Relaxed structures from a DFT study of these cases:
- Cu on Si's site with added H near the interface of SiO2 on Si(001)
- Cu on Si's site near the interface of SiO2 on Si(001)

They can include metastable forms and reference structures, such as a clean host or a free molecule. Learned potentials proposed many of the starting structures, and made any amorphous part.

A periodic cell (CuH7O86Si165, charge -2), relaxed in r2SCAN:
259
Lattice="12.1738 0 0 0 12.1738 0 -0.3008 0.1299 29.8115" pbc="T T T"
O 5.98 6.067 0.098
Si 9.364 11.25 0.112
O 3.819 1.39 0.202
Si 2.469 8.949 0.41
Si 2.27 0.923 0.545
O 10.43 10.098 0.478
Si 4.492 5.551 0.646
Si 11.735 7.68 0.638
Si 7.121 10.565 0.634
Si 5.296 1.921 0.703
Si 11.917 3.909 0.736
Si 7.465 6.616 0.68
Si 9.569 3.288 0.899
O 9.876 0.32 0.993
Si 2.331 10.981 1.685
Si 3.526 7.339 1.829
Si 6.12 0.08 1.929
Si 7.209 8.586 1.937
Si 10.916 9.435 1.927
Si 1.126 2.433 1.952
Si 8.422 4.967 2.04
Si 12.11 5.87 1.986
Si 4.829 3.735 2.075
Si 9.668 1.395 2.219
Si 0.523 10.414 3.171
Si 4.181 11.559 3.155
Si 2.927 3.139 3.324
Si 1.772 6.639 3.268
Si 5.332 8.008 3.25
Si 9.049 9.088 3.332
Si 7.814 0.687 3.437
Si 11.59 1.776 3.449
Si 6.652 4.285 3.416
Si 10.257 5.553 3.393
Si 3.552 1.218 4.572
Si 1.131 8.547 4.554
Si 4.756 9.803 4.639
Si 10.886 3.673 4.697
Si 2.372 4.915 4.732
Si 5.999 6.177 4.653
Si 8.447 10.956 4.671
Si -0.042 12.107 4.73
Si 7.215 2.482 4.793
Si 9.66 7.341 4.768
Si 1.786 0.606 6.03
Si 5.341 1.838 6.027
Si 11.528 7.966 6.033
Si 2.935 9.153 5.986
Si 6.601 10.367 6.019
Si 10.264 11.547 6.05
Si 9.075 3.068 6.085
Si 0.527 4.302 6.057
Si 4.207 5.527 6.053
Si 7.808 6.733 6.069
Si 9.673 1.217 7.401
Si 1.148 2.451 7.382
Si 4.78 3.673 7.398
Si 8.44 4.898 7.42
Si -0.066 6.13 7.406
Si 3.568 7.351 7.395
Si 7.21 8.558 7.42
Si 10.884 9.753 7.431
Si 2.361 10.963 7.396
Si 5.994 12.199 7.383
Si 7.829 0.634 8.747
Si 11.492 1.844 8.748
Si 2.955 3.085 8.762
Si 6.611 4.271 8.766
Si 10.275 5.517 8.764
Si 1.756 6.721 8.77
Si 5.393 7.937 8.78
Si 9.049 9.135 8.786
Si 0.536 10.383 8.777
Si 4.184 11.579 8.753
Si -0.067 0.049 10.132
Si 3.557 1.243 10.107
Si 7.235 2.456 10.129
Si 10.905 3.676 10.11
Si 2.367 4.896 10.146
Si 5.982 6.084 10.141
Si 1.124 8.542 10.12
Si 4.788 9.774 10.12
Si 8.447 10.992 10.115
Si 9.655 7.304 10.157
Si 2.971 9.123 11.447
Si 1.748 0.653 11.513
Si 5.384 1.853 11.462
Si 9.065 3.106 11.479
Si 0.536 4.298 11.495
Si 4.162 5.543 11.544
Si 7.815 6.677 11.508
Si 11.5 7.87 11.5
Si 6.62 10.387 11.471
Si 10.274 11.609 11.478
Si 9.69 1.295 12.831
Si 7.206 8.543 12.807
Si 10.873 9.747 12.783
Si 2.324 10.933 12.781
Si 5.992 12.218 12.832
Si 1.185 2.497 12.9
Si 4.781 3.653 12.857
Si 8.436 4.87 12.933
Si 0.071 6.104 12.888
Si 3.444 7.351 12.893
Si 10.375 5.538 14.146
Si 5.35 7.969 14.12
Si 9.02 9.189 14.121
Si 0.523 10.275 14.149
Si 4.146 11.51 14.134
Si 7.829 0.744 14.161
Si 11.505 1.902 14.231
Si 3.053 2.984 14.319
Si 6.56 4.227 14.277
Cu 1.734 6.701 14.288
H 3.074 6.008 14.629
Si 8.369 11.057 15.429
Si -0.092 12.135 15.419
Si 5.973 6.175 15.485
Si 9.767 7.412 15.458
Si 3.593 1.065 15.613
Si 10.936 3.747 15.609
Si 1.061 8.465 15.581
Si 4.749 9.735 15.558
Si 7.158 2.399 15.744
Si 2.575 4.833 15.682
Si 7.957 6.6 16.624
Si 10.27 11.453 16.724
Si 1.782 0.093 16.818
Si 2.771 9.361 16.838
Si 6.427 10.901 16.758
Si 8.913 3.57 16.868
Si 0.686 4.349 16.924
Si 11.297 8.529 16.917
Si 5.543 1.035 16.98
O 8.307 5.075 17.132
Si 4.381 5.523 17.091
O 10.674 9.987 17.332
O 2.389 10.86 17.4
O 0.377 5.787 17.621
H 10.008 0.211 17.858
H 5.009 4.419 17.884
O 7.818 7.605 17.914
O 1.248 0.79 18.199
O 1.005 3.384 18.228
O 3.07 8.43 18.191
O 6.884 10.156 18.174
O 9.252 3.123 18.422
O 11.349 7.88 18.436
Si 4.147 7.307 18.656
Si 11.7 6.373 18.846
Si 7.023 8.672 18.809
Si 1.573 2.116 19.037
O 10.351 5.513 19.035
O 5.532 8.089 19.029
Si 4.606 1.36 19.174
O 3.188 2.198 19.24
Si 9.668 4.168 19.59
O 4.344 12.044 19.82
O 5.609 2.157 20.187
O 0.418 6.326 20.185
O 3.701 6.727 20.151
O 7.845 8.816 20.202
O 8.388 4.621 20.449
O 0.788 1.988 20.461
O 10.751 3.436 20.514
H 2.14 11.008 20.573
O 6.059 5.725 20.81
Si 3.466 11.402 21.038
O 10.586 0.887 21.142
O 7.99 1.481 21.076
H 2.4 7.959 21.088
O 8.716 11.155 21.126
Si 11.536 2.213 21.178
Si 4.693 6.368 21.39
Si 6.537 2.039 21.499
Si 7.257 4.923 21.529
Si 8.126 9.701 21.517
Si 9.104 0.454 21.639
Si 0.544 6.931 21.662
O 4.211 10.116 21.688
O 1.734 8.016 21.784
O 6.712 3.519 22.137
O 11.33 7.645 22.072
O 3.327 0.352 22.209
O 5.061 7.705 22.217
O 3.998 5.253 22.338
O 6.731 9.822 22.321
O 9.203 9.045 22.514
O 5.851 1.075 22.624
O 0.776 5.663 22.648
Si 5.239 9.267 22.582
O 11.774 2.651 22.725
O 7.769 5.838 22.771
Si 4.327 1.135 23.197
O 3.892 2.687 23.178
O 9.971 4.582 23.209
Si 10.391 8.24 23.222
O 9.019 0.541 23.261
Si 3.874 4.235 23.584
Si 10.998 3.513 23.851
Si 8.949 5.656 23.86
O 9.727 7.048 24.109
Si 1.073 5.3 24.181
O 11.284 9.153 24.23
O 4.987 9.439 24.189
O 2.456 4.5 24.305
O 11.291 0.239 24.461
Si 9.84 0.938 24.583
O 4.244 0.452 24.675
O -0.093 4.318 24.747
O 5.042 4.51 24.685
O 10.091 2.524 24.752
O 1.133 6.664 25.033
O 1.692 11.995 24.959
O 4.802 7.055 25.128
O 8.385 5.114 25.267
Si 5.433 8.51 25.441
O 7.061 8.492 25.601
Si 0.216 12.162 25.605
Si 11.176 9.381 25.838
Si 3.086 12.276 25.751
O 9.059 0.442 25.887
Si 4.943 5.623 25.856
O 9.584 9.429 26.103
O -0.247 10.755 26.302
Si 1.117 7.376 26.48
O 2.261 8.521 26.497
O 0.314 1.322 26.563
O 11.864 8.139 26.64
Si 8.067 9.264 26.62
O 2.91 1.395 26.723
Si 7.746 5.079 26.743
O 6.277 5.75 26.748
O 3.307 11.005 26.721
O 3.673 5.262 26.768
O 7.448 10.752 26.807
O 4.818 8.977 26.871
O 7.453 3.557 27.184
Si 8.276 12.094 27.178
Si 3.323 9.479 27.252
Si 1.56 1.928 27.457
O 1.754 3.549 27.61
O 1.381 6.209 27.593
O 7.273 1.039 27.75
Si 2.477 5.009 27.815
O 8.73 5.881 27.755
O 8.162 8.471 28.022
Si 7.287 2.518 28.405
O 9.321 11.719 28.352
Si 8.736 7.154 28.798
O 3.02 9.382 28.839
O 1.277 1.207 28.88
H -0.162 4.276 29.135
O 5.893 2.609 29.239
H 6.04 10.481 29.197
O 8.566 2.8 29.342
O 3.162 5.154 29.276
O 10.269 7.429 29.317
O 0.673 8.457 29.808

A periodic cell (CuH7O86Si165, charge +2), relaxed in r2SCAN:
259
Lattice="12.1738 0 0 0 12.1738 0 -0.3008 0.1299 29.8115" pbc="T T T"
O 0.969 8.329 0.016
O 5.977 6.076 0.11
Si 9.367 11.255 0.101
O 3.818 1.4 0.227
Si 2.466 8.955 0.391
Si 2.265 0.939 0.525
O 10.411 10.081 0.481
Si 4.486 5.561 0.625
Si 11.727 7.68 0.627
Si 7.118 10.577 0.618
Si 5.301 1.934 0.688
Si 11.908 3.922 0.726
Si 7.469 6.626 0.661
Si 9.557 3.289 0.889
O 9.89 0.298 1.02
Si 2.325 10.993 1.689
Si 3.523 7.348 1.834
Si 6.118 0.086 1.926
Si 1.113 2.447 1.95
Si 7.205 8.6 1.931
Si 10.901 9.437 1.927
Si 8.414 4.971 2.036
Si 12.102 5.874 2.001
Si 4.824 3.747 2.075
Si 9.662 1.395 2.215
Si 4.177 11.568 3.144
Si 5.332 8.015 3.243
Si 0.515 10.42 3.158
Si 2.92 3.148 3.31
Si 1.767 6.649 3.26
Si 9.037 9.099 3.336
Si 7.804 0.693 3.435
Si 11.579 1.792 3.446
Si 6.644 4.29 3.415
Si 10.242 5.56 3.393
Si 3.549 1.228 4.57
Si 1.124 8.56 4.556
Si 4.75 9.812 4.636
Si 10.876 3.683 4.706
Si 2.36 4.92 4.732
Si 5.99 6.183 4.656
Si 8.44 10.971 4.687
Si 12.12 12.115 4.724
Si 7.206 2.482 4.801
Si 9.646 7.349 4.773
Si 1.774 0.615 6.012
Si 5.328 1.84 6.031
Si 4.197 5.531 6.046
Si 11.517 7.979 6.025
Si 2.93 9.165 5.979
Si 6.588 10.376 6.021
Si 9.064 3.077 6.092
Si 0.516 4.316 6.054
Si 7.797 6.741 6.077
Si 10.261 11.571 6.056
Si 9.671 1.242 7.429
Si 1.137 2.457 7.376
Si 4.774 3.68 7.398
Si 8.431 4.909 7.432
Si 12.097 6.146 7.406
Si 3.56 7.359 7.389
Si 7.189 8.567 7.427
Si 10.87 9.765 7.427
Si 2.35 10.978 7.388
Si 5.973 12.199 7.401
Si 7.814 0.643 8.749
Si 2.949 3.068 8.743
Si 11.501 1.88 8.771
Si 6.599 4.27 8.771
Si 10.274 5.531 8.772
Si 1.748 6.731 8.758
Si 5.374 7.936 8.789
Si 9.033 9.156 8.78
Si 0.52 10.415 8.756
Si 4.154 11.571 8.767
Si -0.082 0.063 10.136
Si 3.553 1.245 10.114
Si 7.239 2.468 10.132
Si 2.376 4.894 10.112
Si 5.991 6.09 10.148
Si 9.613 7.318 10.146
Si 1.107 8.568 10.084
Si 4.746 9.751 10.148
Si 8.411 10.996 10.116
Si 10.923 3.729 10.153
Si 1.738 0.663 11.508
Si 5.396 1.834 11.457
Si 9.075 3.124 11.484
Si 0.602 4.335 11.537
Si 4.169 5.458 11.528
Si 7.807 6.681 11.537
Si 11.462 7.963 11.452
Si 2.903 9.091 11.484
Si 6.58 10.378 11.475
Si 10.235 11.652 11.462
Si 9.675 1.316 12.836
Si 0.103 6.265 12.835
Si 7.095 8.522 12.812
Si 10.768 9.784 12.762
Si 2.289 10.937 12.79
Si 5.979 12.208 12.835
Si 1.214 2.505 12.923
Si 4.834 3.62 12.87
Si 8.505 4.889 12.943
Si 3.391 7.227 12.866
Si 8.924 9.194 14.118
Si 0.43 10.333 14.112
Si 4.128 11.5 14.133
Si 7.818 0.746 14.161
Si 11.503 1.917 14.226
Si 10.461 5.592 14.216
Si 5.256 7.906 14.201
Si 3.091 2.961 14.338
Si 6.615 4.226 14.299
Cu 1.747 6.631 14.431
Si 9.699 7.44 15.45
Si 8.332 11.06 15.431
Si -0.144 12.162 15.449
Si 5.963 6.13 15.524
Si 0.945 8.506 15.499
Si 3.598 1.034 15.632
Si 10.956 3.744 15.639
Si 2.651 4.873 15.619
Si 4.726 9.74 15.567
Si 7.154 2.38 15.757
Si 7.934 6.591 16.676
Si 2.756 9.303 16.808
Si 6.412 10.907 16.785
Si 10.211 11.477 16.756
Si 1.759 12.243 16.824
Si 8.905 3.554 16.893
Si 0.8 4.209 16.879
Si 11.195 8.566 16.901
Si 5.534 1.033 17.013
H 0.876 6.506 16.963
O 8.318 5.067 17.135
Si 4.39 5.456 17.128
O 2.242 10.763 17.349
O 10.642 10.014 17.378
O 0.547 5.816 17.599
H 9.933 0.238 17.877
H 5.004 4.311 17.864
O 7.827 7.602 17.948
O 2.995 8.301 18.101
O 1.262 0.806 18.186
O 6.905 10.156 18.167
O 1.016 3.406 18.28
O 9.248 3.088 18.425
O 11.38 7.835 18.364
Si 4.137 7.265 18.663
Si 7.006 8.678 18.832
O 10.498 5.376 18.884
Si 11.73 6.375 18.887
O 5.49 8.124 18.928
Si 1.592 2.104 19.078
Si 4.609 1.347 19.215
O 3.203 2.206 19.234
Si 9.711 4.128 19.588
O 4.315 12.02 19.793
O 5.632 2.134 20.189
O 0.457 6.346 20.184
O 3.725 6.727 20.16
O 7.794 8.815 20.227
O 8.469 4.729 20.394
O 0.805 1.962 20.479
O 10.781 3.404 20.511
H 2.134 11.016 20.612
O 6.101 5.75 20.772
O 8.022 1.468 21.047
O 10.607 0.86 21.14
O 8.728 11.14 21.124
Si 3.471 11.395 21.063
Si 11.551 2.181 21.211
H 2.466 7.961 21.154
Si 4.738 6.365 21.403
Si 6.583 2.041 21.499
Si 7.315 4.96 21.493
Si 8.12 9.702 21.547
Si 9.12 0.437 21.645
Si 0.572 6.955 21.693
O 4.224 10.101 21.676
O 1.739 8.059 21.779
O 11.34 7.648 22.049
O 6.791 3.541 22.067
O 3.384 0.367 22.202
O 5.093 7.713 22.206
O 4.047 5.246 22.331
O 6.735 9.846 22.352
O 9.206 9.016 22.504
O 5.898 1.103 22.639
O 0.81 5.668 22.637
Si 5.247 9.273 22.604
O 11.787 2.643 22.738
O 7.81 5.863 22.742
Si 4.37 1.15 23.211
O 3.925 2.696 23.169
O 9.984 4.572 23.2
Si 10.406 8.237 23.222
O 9.026 0.549 23.258
Si 3.903 4.239 23.592
Si 11.009 3.511 23.864
Si 8.971 5.656 23.853
O 9.766 7.036 24.108
Si 1.095 5.304 24.181
O 11.299 9.157 24.216
O 4.974 9.436 24.199
O 2.48 4.509 24.296
O 11.296 0.239 24.454
Si 9.847 0.939 24.587
O 4.266 0.461 24.681
O -0.075 4.325 24.739
O 5.067 4.513 24.691
O 10.1 2.526 24.761
O 1.149 6.674 25.02
O 1.708 12.007 24.951
O 4.807 7.054 25.136
O 8.383 5.12 25.251
Si 5.435 8.51 25.453
O 7.063 8.495 25.598
Si 0.228 12.164 25.593
Si 3.098 0.114 25.75
Si 11.186 9.388 25.826
O 9.057 0.445 25.885
Si 4.956 5.624 25.865
O 9.591 9.436 26.085
O -0.233 10.758 26.293
Si 1.121 7.386 26.468
O 2.262 8.534 26.497
O 0.318 1.325 26.554
O 11.866 8.142 26.631
Si 8.077 9.267 26.607
O 2.918 1.407 26.723
Si 7.754 5.075 26.73
O 3.316 11.019 26.727
O 3.687 5.254 26.776
O 6.289 5.752 26.762
O 7.455 10.749 26.821
O 4.822 8.979 26.883
O 7.465 3.551 27.171
Si 3.326 9.491 27.243
Si 8.277 12.095 27.174
Si 1.56 1.938 27.437
O 1.747 3.559 27.613
O 1.387 6.22 27.585
O 7.269 1.031 27.762
Si 2.475 5.015 27.802
O 8.743 5.866 27.753
O 8.18 8.471 28.013
Si 7.287 2.517 28.388
O 9.329 11.736 28.355
Si 8.743 7.149 28.771
O 3.017 9.394 28.84
O 1.276 1.225 28.874
H -0.154 4.295 29.134
O 5.895 2.622 29.237
H 6.018 10.487 29.196
O 8.557 2.799 29.346
O 3.149 5.165 29.279
O 10.269 7.415 29.325

A periodic cell (CuH7O86Si165, charge +1, net moment 1 μB), relaxed in r2SCAN:
259
Lattice="12.1738 0 0 0 12.1738 0 -0.3008 0.1299 29.8115" pbc="T T T"
O 0.972 8.326 0.008
O 5.978 6.073 0.105
Si 9.365 11.25 0.106
O 3.818 1.392 0.217
Si 2.468 8.952 0.398
Si 2.266 0.929 0.531
O 10.416 10.083 0.481
Si 4.488 5.556 0.632
Si 11.731 7.677 0.632
Si 7.118 10.569 0.624
Si 5.298 1.926 0.692
Si 11.911 3.914 0.73
Si 7.468 6.62 0.666
Si 9.561 3.285 0.89
O 9.884 0.301 1.014
Si 2.326 10.986 1.684
Si 3.523 7.342 1.829
Si 6.117 0.08 1.925
Si 1.117 2.438 1.948
Si 7.207 8.592 1.933
Si 10.906 9.432 1.926
Si 8.416 4.966 2.036
Si 12.104 5.869 1.993
Si 4.825 3.74 2.071
Si 9.663 1.393 2.216
Si 4.176 11.562 3.145
Si 5.331 8.009 3.244
Si 0.516 10.416 3.162
Si 2.922 3.143 3.312
Si 1.768 6.643 3.261
Si 9.04 9.094 3.336
Si 7.805 0.689 3.435
Si 11.582 1.784 3.447
Si 6.645 4.284 3.414
Si 10.245 5.555 3.391
Si 3.547 1.222 4.565
Si 1.124 8.552 4.55
Si 4.75 9.806 4.633
Si 10.876 3.677 4.7
Si 2.363 4.916 4.728
Si 5.992 6.177 4.652
Si 8.44 10.965 4.681
Si 12.122 12.109 4.723
Si 7.206 2.478 4.797
Si 9.648 7.344 4.769
Si 1.776 0.61 6.013
Si 5.33 1.832 6.028
Si 4.199 5.525 6.046
Si 11.519 7.973 6.024
Si 2.93 9.157 5.978
Si 6.588 10.371 6.02
Si 9.065 3.07 6.088
Si 0.517 4.308 6.052
Si 7.798 6.736 6.073
Si 10.259 11.564 6.054
Si 9.67 1.234 7.421
Si 1.137 2.451 7.371
Si 4.774 3.672 7.392
Si 8.431 4.901 7.426
Si 12.096 6.138 7.4
Si 3.562 7.351 7.386
Si 7.191 8.561 7.422
Si 10.87 9.76 7.423
Si 2.352 10.971 7.383
Si 5.975 12.193 7.398
Si 7.815 0.638 8.748
Si 2.95 3.06 8.739
Si 11.499 1.872 8.766
Si 6.6 4.264 8.767
Si 10.27 5.526 8.767
Si 1.748 6.723 8.755
Si 5.377 7.931 8.787
Si 9.032 9.151 8.778
Si 0.521 10.41 8.752
Si 4.156 11.563 8.765
Si -0.082 0.058 10.132
Si 3.552 1.237 10.11
Si 7.239 2.462 10.132
Si 10.92 3.719 10.142
Si 2.376 4.883 10.105
Si 5.99 6.081 10.144
Si 9.613 7.312 10.142
Si 1.106 8.563 10.077
Si 4.747 9.744 10.144
Si 8.412 10.992 10.116
Si 11.462 7.954 11.446
Si 1.737 0.655 11.51
Si 5.394 1.831 11.454
Si 9.078 3.12 11.484
Si 0.596 4.328 11.524
Si 4.168 5.458 11.522
Si 7.806 6.677 11.537
Si 2.904 9.082 11.48
Si 6.578 10.373 11.476
Si 10.237 11.643 11.462
Si 9.678 1.311 12.836
Si 0.12 6.253 12.819
Si 7.087 8.515 12.815
Si 10.772 9.774 12.762
Si 2.284 10.924 12.791
Si 5.974 12.204 12.835
Si 1.212 2.501 12.919
Si 4.832 3.619 12.864
Si 8.514 4.889 12.946
Si 3.364 7.211 12.861
Si 8.923 9.188 14.116
Si 0.427 10.319 14.12
Si 4.12 11.498 14.134
Si 7.815 0.744 14.156
Si 11.505 1.914 14.228
Si 10.482 5.599 14.216
Si 5.235 7.899 14.198
Si 3.089 2.975 14.332
Si 6.616 4.225 14.293
Cu 1.732 6.651 14.445
Si 8.331 11.057 15.427
Si -0.142 12.153 15.448
Si 5.961 6.13 15.52
Si 9.712 7.445 15.457
Si 0.942 8.515 15.547
Si 3.592 1.044 15.624
Si 10.96 3.744 15.64
Si 2.639 4.88 15.618
Si 4.713 9.736 15.57
Si 7.156 2.381 15.753
Si 7.937 6.59 16.665
Si 1.758 0.087 16.822
Si 2.744 9.329 16.833
Si 6.407 10.903 16.775
Si 10.205 11.484 16.755
Si 8.906 3.555 16.886
Si 0.802 4.216 16.886
H 0.824 6.517 16.911
Si 11.193 8.588 16.924
Si 5.532 1.031 17.002
O 8.316 5.067 17.137
Si 4.382 5.469 17.124
O 10.618 10.028 17.406
O 2.271 10.802 17.38
O 0.527 5.834 17.582
H 9.922 0.263 17.861
H 4.992 4.336 17.885
O 7.823 7.6 17.942
O 3.002 8.334 18.132
O 1.246 0.841 18.173
O 6.9 10.156 18.165
O 1.018 3.441 18.308
O 9.245 3.089 18.424
O 11.359 7.846 18.388
Si 4.136 7.277 18.662
Si 7.008 8.678 18.825
O 10.493 5.379 18.89
Si 11.725 6.38 18.879
O 5.496 8.12 18.947
Si 1.591 2.123 19.079
Si 4.611 1.347 19.204
O 3.203 2.205 19.24
Si 9.709 4.128 19.583
O 4.321 12.022 19.797
O 5.634 2.133 20.185
O 0.456 6.339 20.176
O 3.723 6.727 20.159
O 7.804 8.816 20.219
O 8.468 4.725 20.398
O 0.807 1.967 20.483
O 10.774 3.403 20.513
H 2.137 11.016 20.608
O 6.1 5.747 20.775
O 8.022 1.464 21.049
O 10.609 0.859 21.143
H 2.461 7.948 21.138
O 8.734 11.138 21.129
Si 3.473 11.395 21.059
Si 11.552 2.183 21.209
Si 4.737 6.365 21.398
Si 6.581 2.037 21.494
Si 7.313 4.956 21.493
Si 8.123 9.699 21.541
Si 9.122 0.437 21.646
Si 0.571 6.948 21.683
O 4.224 10.102 21.678
O 1.738 8.053 21.768
O 11.339 7.643 22.045
O 6.789 3.535 22.067
O 3.38 0.364 22.203
O 5.094 7.711 22.205
O 4.046 5.246 22.33
O 6.736 9.842 22.345
O 9.205 9.01 22.503
O 5.896 1.099 22.635
O 0.808 5.667 22.633
Si 5.249 9.271 22.601
O 11.787 2.643 22.739
O 7.805 5.858 22.746
Si 4.369 1.147 23.209
O 3.926 2.694 23.166
O 9.979 4.566 23.203
Si 10.406 8.231 23.218
O 9.028 0.55 23.26
Si 3.903 4.237 23.588
Si 11.009 3.51 23.865
Si 8.967 5.652 23.856
O 9.766 7.03 24.105
Si 1.095 5.304 24.178
O 11.299 9.152 24.212
O 4.979 9.434 24.197
O 2.478 4.504 24.29
O 11.301 0.237 24.452
Si 9.851 0.936 24.589
O 4.267 0.459 24.679
O -0.077 4.328 24.738
O 5.066 4.511 24.689
O 10.104 2.523 24.765
O 1.71 12.001 24.95
O 1.154 6.673 25.016
O 4.808 7.052 25.132
O 8.382 5.117 25.255
Si 5.437 8.507 25.451
O 7.065 8.491 25.596
Si 0.231 12.16 25.592
Si 3.1 12.282 25.75
Si 11.187 9.381 25.823
O 9.064 0.439 25.887
Si 4.955 5.622 25.864
O 9.592 9.43 26.082
O -0.232 10.752 26.288
Si 1.125 7.38 26.468
O 2.265 8.529 26.496
O 0.322 1.32 26.553
O 11.868 8.136 26.625
Si 8.078 9.263 26.608
O 2.919 1.4 26.722
Si 7.753 5.074 26.736
O 3.319 11.011 26.721
O 3.683 5.251 26.769
O 6.287 5.751 26.759
O 7.457 10.747 26.813
O 4.824 8.974 26.881
O 7.462 3.551 27.175
Si 3.328 9.485 27.248
Si 8.279 12.092 27.176
Si 1.563 1.931 27.444
O 1.751 3.552 27.61
O 1.387 6.211 27.581
O 7.271 1.032 27.753
Si 2.477 5.009 27.805
O 8.742 5.868 27.753
O 8.18 8.468 28.012
Si 7.287 2.514 28.393
O 9.326 11.728 28.355
Si 8.744 7.148 28.779
O 3.019 9.389 28.84
O 1.277 1.215 28.875
H -0.157 4.286 29.135
O 5.895 2.613 29.236
H 6.025 10.48 29.197
O 8.56 2.796 29.344
O 3.155 5.161 29.275
O 10.272 7.416 29.323
